Calculated properties

α-quartz GeO2 (P3_121, No. 152), Al_Ge–H_i complex, charge 0, C1 symmetry, atom: the defect's H, with 1 O as neighbours by r2SCAN → highest single-atom vibrational wavenumber with all other atoms frozen 3338 cm⁻¹, Einstein-oscillator wavenumber ν̃_E for one atom vibrating along its second-stiffest axis in an otherwise rigid lattice 1146 cm⁻¹, ν̃_E (softest axis, all other atoms fixed) 585 cm⁻¹
C on O's site with added H near the interface of amorphous Al2O3 on amorphous InGaZn4O7, 6.6 Å into the amorphous InGaZn4O7 from interface 1 by HISS (remark: one site in one model; a metastable level in HSE06; includes a wider rearrangement of the stack; the same calculation in HSE06 missed its lab check) → ε(+4/+3) − E_VBM, a-InGaZn4O7 1.63 eV
gaseous Fe(acac)3, name: tris(acetylacetonato)iron by binary-encounter-Bethe (BEB) theory on G0W0 levels//ωB97X-D3(BJ) (remark: not checked against measurements) → total ionisation cross section σ_ion for 70 eV electrons 51.8 Å², total ionisation cross section σ_ion for 100 eV electrons 51.4 Å², total ionisation cross section σ_ion for 200 eV electrons 42.3 Å², total ionisation cross section σ_ion for 500 eV electrons 25.6 Å², total ionisation cross section σ_ion for 1000 eV electrons 15.7 Å²
dissociation of adsorbed Si2Cl6 into adsorbed SiCl2SiCl3 and Cl on the Co/Si-terminated CoSi2(110) surface by harmonic transition-state theory on RPBE//rev-vdW-DF2 (remark: DFT didn't follow the whole path) → lg(k_rev/s⁻¹) at 300 °C, site-normalised, unit coverages -0.7, log10 of the reactive sticking probability at 300 °C -16.4
the reaction CH3CHCH2* → CH2CHCH2* + H* on Si-terminated IrSi(011) (axes b < a < c) precovered with 15.3 Si per nm², 1.57 nm² cell by harmonic transition-state theory on optB88-vdW//rev-vdW-DF2 (remark: the same calculation in rev-vdW-DF2 missed its lab check on clean surfaces' barriers; the surface itself rearranges; an adsorbed state may be short-lived; the barrier may be too high, as the path starts above the reactants' lowest state; the layer is metastable) → lg(k_rev/s⁻¹) at 300 °C, site-normalised, unit coverages -1.4
α-quartz SiO2(10-10) with 7.6 × 10¹⁴ vicinal silanols cm⁻², etch step (*O)2SiF2 + HF(g) + NH3(g) → (*O)SiF3 + *OH + NH3(g) (HF breaking the Si-O back bond, with NH3 as the proton's relay; once the site has reacted with 1 HF), simulation cell of 1.31 nm² by RPBE//r²SCAN+rVV10 (remark: r2SCAN+rVV10 missed its lab check on barriers; a lower path may exist; a proton is already shared or passed in the adsorbed state) → activation energy from the adsorbed state 1.14 eV
rutile TiO2 with 2 Nd for Ti and 1 O vacancy in 12 formula units, lowest arrangement found, stress-free, space group P1, the ideal rutile cell's axes a ≤ b by LDA (remark: the same calculation in r2SCAN+rVV10 missed its lab check; the rutile cell is partly reconstructed; the rutile cell can't hold a distortion that may lower it; the cell is polar, so this may be a frozen ferroelectric's response; undoped rutile TiO2 comes out much too soft) → soft-mode frequency along the b axis 211 cm⁻¹
MoP (P-6m2, No. 187), Bi_P, chemical potentials bounded by the elemental phases or spontaneous vacancy formation, competing compounds not considered by PBEsol on r²SCAN geometries (remark: not checked against measurements) → solution energy of Bi under Mo-rich conditions, relative to bulk Bi 3.12 eV, solution energy of Bi under P-rich conditions, relative to bulk Bi 4.65 eV
Ru (P6_3/mmc, No. 194), Sb solute by RPBE on r²SCAN geometries (remark: the same calculation in r2SCAN missed its lab check on differences between solutes) → equilibrium Ea for diffusion via vacancies, from the ground-state site 4.32 eV
C vacancy with added 4 H near the interface of nitrided SiO2 on the polar faces of 4H-SiC, interface 1 of nitrided SiO2 on Si-face 4H-SiC (0001), 3.8 Å into the 4H-SiC by HSE06 (remark: one site in one model; not checked against measurements) → ΔE_rxn of passivation by atom exchange with molecular H2 (< 0 if exothermic, mid-gap Fermi level in 4H-SiC) -0.39 eV
RhAl (Pm-3m, No. 221), Nb_Al by r2SCAN → q_Bader(Nb) 1.44 e, local magnetic moment on Nb 0 μ_B, Ω_rel 7.7 Å^3, minimum Nb-Rh distance 2.61 Å, minimum Nb-Al distance 3.01 Å
W(110) loaded with 14.2 F per nm², starting from the bare surface, one impact of a neutral 25 eV Ar atom, θi = 0°, aimed at a spot 0.1 Å from the highest-lying W atom, trajectory line 1.27 Å from F lying 1.6 Å above the top and 1.48 Å from F lying 1.6 Å above the top, T = 0 K, evaluated at the force maximum on the projectile by r2SCAN (remark: not checked against measurements; one trajectory, not a mean) → E_pot relative to the resting slab plus the isolated projectile 14.26 eV
amorphous indium-gallium oxide (2:1 In:Ga), In atom (with a share of the trapped electrons; neighbours O at 2.09, 2.11, 2.14 and 2.45 Å; nearest metal In at 2.81 Å; 3.11 Å from the defect) at interstitial H (charge -1; as a hydroxyl; nearest metals Ga at 2.4 Å, In at 2.6 Å, Ga at 2.8 Å, In at 3.0 Å and In at 3.1 Å) by r2SCAN (remark: such values missed their lab check, which had only other elements; a learned potential made the glass; metals trap two of the electrons, and in HSE06 such forms are almost never as stable as charge +1) → nuclear quadrupole interaction constant C_Q(¹¹⁵In) -205 MHz, quadrupolar asymmetry parameter ηQ 0.75
non-crystalline In–Ga–Zn oxide with [In]:[Ga]:[Zn] = 4:1:1, In atom (with a share of the trapped electrons; neighbours O at 2.10, 2.16, 2.21 and 2.27 Å; nearest metal Ga at 2.73 Å; 1.8 Å from the defect) at an O vacancy (charge 0; the missing O was bonded to 2 In and 1 Ga; nearest metals Ga at 1.6 Å, In at 1.8 Å, In at 2.5 Å, In at 3.3 Å and In at 3.5 Å) by LAK ΔSCF on r²SCAN geometries (remark: not checked against measurements; a learned potential made the glass) → In 3d XPS binding energy shift vs. the mean over In atoms in the defect-free film -0.22 eV
a-Si:H (10% H, H12Si108 cell), reaction Si-H + NH3 → Si-NH2 + H2 of one molecule with one Si-H bond, one typical site, bond length 1.5 Å, first shell of attacked Si: H 1.50 Å, Si 2.35 Å, Si 2.36 Å, Si 2.36 Å, first shell of leaving H: 1 Si by r²SCAN on r²SCAN+rVV10 geometries (remark: barely checked against measurements; a learned potential made the glass; some cells of the glass have a lower form; probably about 0.2 eV too low, to judge by coupled cluster on molecules; the highest of 2 saddles) → barrier height ΔE‡ relative to the infinitely separated molecule and glass 1.81 eV
single Bi adatom at an A step (with a square microfacet) of Pd(111) by transition-state theory on RPBE with PBEsol's prefactor (remark: the same calculation in r2SCAN+rVV10 missed its lab check on barriers; the slab's magnetism may be an artefact) → single-path rate of adatom descent at the step via the hopping mechanism at 25 °C 1.2 s⁻¹, single-path rate of adatom descent at the step via the hopping mechanism at 100 °C 320 s⁻¹, single-path rate of adatom descent at the step via the hopping mechanism at 250 °C 190000 s⁻¹, single-path rate of adatom descent at the step via the hopping mechanism at 400 °C 6.4e+06 s⁻¹
Mo3Al (Pm-3n), dissolved Os, rich limits set by the pure elements or spontaneous vacancies, ignoring other compounds by RPBE on r²SCAN geometries (remark: the same calculation in r2SCAN missed its lab check; this route is in doubt) → activation energy for Mo-vacancy-mediated diffusion at equilibrium under Mo-rich conditions, referenced to the most stable site 5.96 eV, equilibrium Ea for Mo-vacancy-assisted diffusion from the ground-state site, Al-rich 5.65 eV
(0001) surface of fluorinated α-Al2O3, 15.3 F atoms/nm², reaction Al* + 3 F* + N2H4(g) → Al vacancy + AlF3(N2H4)(g) at a top Al atom (originally bonded to 3 O and 3 F), surface area of 1.37 nm² per cell by HSE06-D3(BJ)//r²SCAN+rVV10 (remark: not checked against measurements) → ΔE_rxn per atom removed (overall reaction) 2.80 eV
amorphous gallium-zinc oxide (2:1 Ga:Zn), Zn atom (bonded to 4 O; to 5 O without the defect; 2.46 Å from the defect) at an O vacancy holding two H (charge +2; as one H on metal and a hydroxyl; the missing O was bonded to 2 Ga and 2 Zn; nearest metals Ga at 1.7 Å, Ga at 2.3 Å, Zn at 2.4 Å, Zn at 2.5 Å and Ga at 3.5 Å) by HSE06 on r²SCAN geometries (remark: such values missed their lab check; a learned potential made the glass) → ⁶⁷Zn NMR quadrupolar coupling parameter C_Q 13.5 MHz
reaction HfCpNCl2* → HfCpNCl* + Cl* on Hf/N-terminated HfN(100) by RPBE//rev-vdW-DF2 → energy barrier for the surface reaction from the adsorbed initial state 0.08 eV
non-crystalline In–Ga–Zn oxide with [In]:[Ga]:[Zn] = 3:2:1, Ga atom (bonded to 4 O; 3.01 Å from the defect) at an O vacancy with one H 2.4 Å away (charge -1; as H on metal; the missing O was bonded to 1 In, 1 Ga and 2 Zn; the metals nearest to the vacant site are In at 1.7 Å, In at 1.9 Å, Ga at 2.5 Å, In at 2.5 Å and In at 3.4 Å) by LAK on r²SCAN geometries (remark: such values missed their lab check; a learned potential made the glass; it may ionize in a larger cell; metals trap two of the electrons, and in HSE06 such forms are almost never as stable as charge +1) → ⁷¹Ga quadrupolar coupling constant C_Q 15.0 MHz
Si3H8* → SiH3SiHSiH3* + H* on Cl-precovered Ni/Si-terminated NiSi(111) (6.9 Cl/nm²), in-plane cell area 1.16 nm² by r²SCAN+rVV10//rev-vdW-DF2 (remark: the same calculation in rev-vdW-DF2 missed its lab check on clean surfaces' barriers; the layer rearranges into a higher form than its reference, and a lower one may exist; no saddle was found on the path) → proposed-path E_max relative to infinitely separated product adsorbates 1.12 eV
Mn substituting for Si at the coincidence interface of tetragonal MoSi2(110) with Si-terminated 3C-SiC(111), one solute atom per 0.71 nm², matched at 4:9 surface cells, rotated by 0.1°, SiC strained by -2% and -2.3% by RPBE (remark: the same calculation in r2SCAN missed its lab check; an idealized interface, with no sites tried inside the SiC) → change in ideal work of separation per segregant atom, Rice-Wang thermodynamic model, segregant on the MoSi2 fracture surface (negative if embrittling) -0.34 eV
the reaction CH2* → CH* + H* on Rh(100) by r²SCAN+rVV10//rev-vdW-DF2 (remark: the same calculation in rev-vdW-DF2 missed its lab check) → energy barrier for the surface reaction from the adsorbed initial state 0.02 eV